According to GFN1-xTB (tight binding), tetragonal Cu3AgCl4 (copper silver chloride) (I-42m) (+1.6% equibiaxial strain in (001), other strain components zero) has an energy difference ΔE with respect to the unstrained lattice of 3.975 meV atom⁻¹ and an average of the two in-plane principal stresses (tension taken as positive) of 1.733 GPa. According to MACE-MPA-0 (machine-learned potential), Cd2HgZnS4 (Pmm2) has a Hill-averaged shear modulus GH of 17.87 GPa, a VRH Young's modulus of 48.24 GPa, a maximum phonon frequency at Γ (simulation cell) of 283.9 cm-1, a Voigt-Reuss-Hill Poisson ratio ν_VRH of 0.350, an aggregate compressional wave velocity VP of 3.863 km s⁻¹ and a transverse sound velocity vt of the polycrystalline aggregate of 1.858 km s⁻¹. At the PET-MAD-S 1.6 (machine-learned potential) level, tetragonal LaAgSi (lanthanum silver silicide) (I4_1md) ((001) plane strained biaxially by -1.2%) shows an energy difference ΔE with respect to the unstrained lattice of 2.848 meV atom⁻¹ and an average of the two in-plane principal stresses (tension taken as positive) of -1.611 GPa. At the HSE06+BSE level, LaHI2 (R3m) (remark: doubtful) shows an Eb (lowest direct exciton) of 0.434 eV and a n(589 nm) with excitonic effects of 2.428.